Computed values

* hexagonal CrAs2 in P6_3/mmc: PET-OMat-S (machine-learned potential) volume 17.6 Å³/atom
* monoclinic ordered GeS0.25Se0.5Te0.25 in P2/m, at 4.5 GPa: DFT (LDA) volume 20.4 Å³/atom
* trigonal Pt3SeS3Te2 in P3m1: SCAN (remark: doubtful: it includes the strain energy of another functional's geometry) formation energy -0.45 eV/atom
* orthorhombic Os3Mo in Pmmn, +0.75% biaxial strain in the (100) plane: DFT-HSE06 calculated band gap 0.00 eV
* tetragonal Ir2NpGe2 in I4/mmm: SevenNet-l3i5 (machine-learned potential) bulk modulus 131 GPa
* Sr2Ag2PSb in P-6m2, at 1 GPa: DFT-r2SCAN change in volume -1.927 %
* orthorhombic Fe2AgSbTe4 in Aem2, +2.4% biaxial strain in the (001) plane: DFT-r2SCAN (remark: doubtful: it relaxed to a cell whose proportions differ from the given one's by over 8%) net magnetic moment 0.01 μB/atom
* cubic TlMoF6 in Fm-3m: DFT-PBEsol volume 25.1 Å³/atom
* triclinic Pt2Ni4Fe6Mn3 in P-1: PET-OMat-S (machine-learned potential) bulk modulus 104 GPa
* CoCuAg in I4mm, at 8 GPa: DFT-PBEsol net magnetic moment 0.52 μB/atom
* tetragonal Ni2ZrP2 in I4/mmm: LAK density of states within about 0.2 eV of the Fermi level 0.330 states/eV per atom
* orthorhombic ordered Hf1.5Zr1.5TaN in Fmmm, on the lattice of Zr3Ti3Ta2N2: DFT-HSE06 calculated band gap 0.00 eV
* CCl3F3Sn in C2/m: HSE06+D3 (remark: doubtful) mean electron effective mass 2.51 m_e
* rhombohedral AlIn2TiO6 in R3, -2% biaxial strain in the (0001) plane: DFT (LDA) density of states within about 0.2 eV of the Fermi level 0.519 states/eV per atom, spin polarisation near the Fermi level 91.86 %, largest spin moment on one atom 0.703 μB
* tetragonal Tl2HCl in P4/mmm: DFT-r2SCAN lowest optical phonon at the zone centre (negative if imaginary) -487.1 cm⁻¹
* Y5Sc3Sb6As2 in R-3m: PET-OMAD-S+D3(BJ) (machine-learned potential) shear modulus (Hill average) 41.29 GPa, Young's modulus (Hill average) 103.8 GPa, elastic constant C11 123.8 GPa, elastic constant C12 34.90 GPa, elastic constant C13 55.22 GPa, elastic constant C33 104.0 GPa
* rhombohedral Pt2PdCo5 in R3m: SevenNet-l3i5 (machine-learned potential) volume 13.1 Å³/atom
* FeSiAl in I4mm: WC (remark: doubtful: it includes the strain energy of another functional's geometry) formation energy -0.39 eV/atom
* orthorhombic YGe3 in Cmcm, at 4 GPa: DFT-r2SCAN longest distance from Y to its first shell of neighbours 3.201 Å, change in volume -4.419 %
* monoclinic Ge2TeSe6 in C2/m: rev-vdW-DF2 volume 24.5 Å³/atom
* orthorhombic Cu6Pt in Fmmm: MACE-MPA-0 (machine-learned potential) (remark: without LO-TO splitting) highest zone-center phonon frequency 239 cm-1
* monoclinic ordered Ge1.5Si1.5C in Pm, +1% biaxial strain in the (001) plane: DFT-HSE06 calculated band gap 0.00 eV
* tetragonal ordered In0.75Ga0.25As0.75Sb0.25 in P4/mmm: BEEF-vdW density of states within about 0.2 eV of the Fermi level 0.593 states/eV per atom
* HgCd2S2Te in P3m1: Stillinger-Weber (force field) (remark: without LO-TO splitting) highest zone-center phonon frequency 361 cm-1